First-principles data

At the r2SCAN+rVV10 level, the etch step *AlF + HF(g) → *AlF-F + H (on 1 N) (HF splitting its H-F bond) on AlN(10-10) surface passivated with one fluorine atom on every top-layer aluminum and one hydrogen atom on every top-layer nitrogen (periodic slab with a lateral area of 0.93 nm²) (remark: the saddle covers only a later part of the step) shows a Al-F distance at the transition state (a bond that the reaction forms) of 1.84 Å, a F-H distance at the transition state (a bond that the reaction breaks) of 1.06 Å and a lower bound on the transition state's imaginary frequency of 646 cm-1.